| crystal | space group | system | theory | remark | result |
|---|---|---|---|---|---|
| Ca1 Cu1 O6 Sc1 Sr1 | F-43m | - | DFT-PBEsol | - | E_form -2.13 eV/atom |
| Ge | P42/mnm | neutral single vacancy (VGe) (site 2 of 2), 48-atom host supercell, chemical potentials taken from the elemental phases | DFT-HSE06 | doubtful: it includes the strain energy of another functional's geometry | defect formation energy 3.35 eV |
| In1 Rh7 | Fm-3m | substitutional silver impurity at the indium site (AgIn), substitution level 1/4 | MS0 | - | density of states N(E) averaged over approximately EF ± 0.4 eV 1.018 states/eV per atom |
| Cd4 Hg1 Te6 Zn1 | Cm | neutral tellurium vacancy (VTe) (site 1 of 6), 36-atom supercell | HSEsol | - | theoretical widest band gap in the vicinity of the Fermi level 1.452 eV; theoretical gap between the highest occupied and lowest unoccupied levels 1.452 eV |
| Ca1 Sb1 Sc1 | P4/nmm | neutral antimony self-interstitial (Sb(i)), 24-atom supercell | DFT-PBEsol | - | density of states N(E) averaged over approximately EF ± 0.4 eV 0.910 states/eV per atom |
| α-PbO2 | Pbcn | Zn substituting for Pb, 1 in 8 | mBEEF | - | net spin magnetization integrated over the cell 2.031 Bohr magnetons; largest atomic spin magnetic moment 0.503 Bohr magnetons |
| Fe1 Ta1 Ti1 | Imma | - | AM05 | - | magnetic moment per atom 0.26 μB/atom |
| Ba2 Cu2 Hf1 S5 | C2/m | - | DFT-r2SCAN | - | unit-cell parameter a 13.67 Å; lattice parameter b 3.940 Å; length of lattice vector c 9.188 Å; mass per unit volume 5.533 g/cm3; mean NN distance 2.483 Å; ∠(a, c) of the conventional cell 116.1 ° |
| MnCo3 | P-6m2 | (11-20) surface, 7.3 Å film | DFT-PBEsol | doubtful | magnetic moment per atom 1.39 μB/atom |
| BaPtBi | P-6m2 | La substituting for Ba, 1 in 8 | DFT-HSE06 | doubtful | density of states N(E) averaged over approximately EF ± 0.4 eV 0.475 states/eV per atom |
| Br2 C1 Y2 | R-3m | atomically thin sheet, 1 layer thick | rVV10 | - | average electron effective mass 0.35 m_e |
| Ir1 La1 Rh1 Sb2 | P4/nmm | (100) face, 6.8 Å slab | vdW-DF-cx | - | density of states N(E) averaged over approximately EF ± 0.2 eV 0.813 states/eV per atom |